With rev-vdW-DF2//r²SCAN+rVV10, we obtain for the reaction Mo(cht)(CO)3 → C10H7MoO3* + H* (by C-H scission, on the surface's metal atoms; Mo(cht)(CO)3 = tricarbonyl(cycloheptatriene)molybdenum) at a full inhibitor layer of 3-hexyne (bound by hexyne → C6H9* + ½ H2; 2.8 per nm²) on clean TiN (100) facet (1.78 nm² cell) (remark: not checked against measurements) an ETS relative to the separated reactants of 2.04 eV, a reaction barrier from the adsorbed state of 2.50 eV and a ΔETS, inhibited minus uninhibited surface, each at its best site of 2.20 eV.

With optB88-vdW//r²SCAN+rVV10, we obtain for the reaction F* + HfCl4 → Cl* + HfFCl3 at a full inhibitor layer of aniline (bound by aniline → aniline*; 3.3 per nm²) on a-HfO2 (F coverage: 6.7 nm⁻²) (1.19 nm² cell) (remark: not checked against measurements; one patch of a glass that a learned potential made; the slab has a lower form) an E(adsorbed products) − E(separated reactants) of -0.67 eV and an E(separated products) − E(separated reactants) of 0.00 eV.

With transition-state theory on r²SCAN+rVV10, we obtain for tricarbonyl(trimethylenemethane)ruthenium adsorbed on a full inhibitor layer of (dimethylamino)trimethylsilane (bound by SiMe3(NMe2) + H* → SiC3H9* + C2H7N; 2.5 per nm²), less one molecule per cell, on α-cristobalite SiO2(101) with 4.9 single silanols per nm² (1.63 nm² cell, gas at 10 Pa) (remark: not checked against measurements; with estimated vibrations) a common logarithm of the fraction of sites occupied by the intact molecule at equilibrium at 250 °C, disregarding reactions of -7.2.

With transition-state theory on optB88-vdW//r²SCAN+rVV10, we obtain for triisobutylaluminium adsorbed on a full inhibitor layer of butanethiol (bound by BuSH → C4H9S* + ½ H2; 5.9 per nm²) on clean molybdenum (110) surface (1.54 nm² cell) (remark: not checked against measurements; with estimated vibrations) a log10(k_des/s⁻¹) for molecular desorption at 150 °C of 9.4, a log10(k_des/s⁻¹) for molecular desorption at 250 °C of 11.4 and a log10(k_des/s⁻¹) for molecular desorption at 350 °C of 12.6.

With r²SCAN+rVV10, we obtain for the reaction Hf(NMe2)4 → C8H23HfN4* + H* (by C-H scission; Hf(NMe2)4 = tetrakis(dimethylamido)hafnium) at a full inhibitor layer of butanethiol (bound by BuSH → C4H9S* + ½ H2; 6.1 per nm²), less one molecule per cell, on clean tungsten (110) surface (1.48 nm² cell) (remark: an unconfirmed saddle; the reference layer relaxed to a lower form) a length of the reacting C–H bond in the transition-state structure of 1.94 Å, a length of the reacting H–W bond in the transition-state structure of 1.96 Å and a length of the reacting C–W bond in the transition-state structure of 3.80 Å.

With transition-state theory on r²SCAN+rVV10, we obtain for bis(ethylcyclopentadienyl)ruthenium adsorbed on a full inhibitor layer of benzenethiol (bound by PhSH → C6H5S* + ½ H2; 1.9 per nm²), less one molecule per cell, on clean ruthenium (0001) surface (1.57 nm² cell) (remark: not checked against measurements; the inhibitors move aside, over an unknown barrier; with estimated vibrations) an Ea(molecular desorption, 250 °C) in the Arrhenius rate law of 2.46 eV, a log₁₀ of the Arrhenius prefactor for desorption of the intact molecule, in s⁻¹, at 250 °C of 18.5, a log10(k_des/s⁻¹) for molecular desorption at 150 °C of -10.8, a log10(k_des/s⁻¹) for molecular desorption at 250 °C of -5.2 and a log10(k_des/s⁻¹) for molecular desorption at 350 °C of -1.4.

Calculations on the reaction N-H* + Mn(EtCp)2 → N-Mn(EtCp)* + EtCpH (Mn(EtCp)2 = bis(ethylcyclopentadienyl)manganese) on a-Si3N4 with 4.3 NH2/nm² and 4.3 NH/nm² (1.16 nm² cell) with optB88-vdW//r²SCAN+rVV10 (remark: not checked against measurements; its edge-sharing tetrahedra may be unusually reactive; one patch of a glass that a learned potential made; the gas's spin state is unsure; the slab has a lower form) yield an E(adsorbed products) − E(separated reactants) of -1.42 eV and an E(separated products) − E(separated reactants) of -0.48 eV.

Calculations on the reaction [C6H6N]* + MoCl5 → Cl* + [C6H6N]MoCl4* at a full inhibitor layer of aniline (bound by aniline → C6H6N* + ½ H2; 3.9 per nm²) on clean copper (100) surface (1.01 nm² cell) with r²SCAN+rVV10 (remark: not checked against measurements) yield an E(adsorbed products) − E(separated reactants) of -2.14 eV.